DFT results

Crystal	Case	Functional	Remark	E_removal (easiest site found, any ligands from the surface) [eV]
initially bare Ge(100), with buckled dimers (p(2×2)), after adsorbing 7.8 F per nm²	removal of one surface atom as GeF2(g), 1.28 nm² cell	RPBE//r²SCAN+rVV10	not checked against measurements; a rebuilt layer, which a real surface needn't reach; an upper bound	0.52
silanol-terminated alpha-cristobalite SiO2 (101) surface (4.9 single OH/nm²) after a HF uptake of 0.6 molecules/nm²	removal of one surface atom as H2O(g), in-plane supercell area: 1.63 nm2	rev-vdW-DF2//r²SCAN+rVV10	not checked against measurements; an upper bound	0.64
H/Al(110) with 26.7 H atoms nm⁻² adsorbed on the originally clean surface	removal of one surface atom as AlH3(g), in-plane supercell area: 0.90 nm2	rev-vdW-DF2//r²SCAN+rVV10	not checked against measurements; a rebuilt layer, which a real surface needn't reach; an upper bound	1.91
H-capped Si(100)-(2×1) dimer surface, one H per dimer atom, after Cl substitution of 1.7 H per square nanometre	removal of one surface atom as SiCl(g), in-plane supercell area: 1.18 nm2	RPBE//r²SCAN+rVV10	not checked against measurements; an upper bound	5.24
GaN(0001), with OH on three in four of the top Ga atoms and H2O on the rest, after adsorbing 7.6 HCl per nm²	removal of one surface atom as GaCl3(g), 1.05 nm² cell	r²SCAN+rVV10	not checked against measurements; a rebuilt layer, which a real surface needn't reach; an upper bound; the polar slab has an unscreened field; the starting surface has a lower form	1.58
initially clean amorphous InGaZnO4 with 6.0 O atoms per nm² each replaced by 2 Br	removal of one surface atom as GaBr3(g), in-plane supercell area: 1.16 nm2	RPBE//r²SCAN+rVV10	not checked against measurements; a rebuilt layer, which a real surface needn't reach; an upper bound; one patch of a glass that a learned potential made	1.29
bixbyite In2O3(111) with 3.4 bridging OH nm⁻², after F substitution of 3.4 OH nm⁻²	removal of one surface atom as InF3(g), in-plane supercell area: 1.78 nm2	HSE06//r²SCAN+rVV10	not checked against measurements; an upper bound	6.40
Cl/Ru(0001) with 11.9 Cl atoms nm⁻² adsorbed on the originally clean surface	removal of one surface atom as RuCl(g), in-plane supercell area: 0.76 nm2	rev-vdW-DF2//r²SCAN+rVV10	not checked against measurements; an upper bound	7.26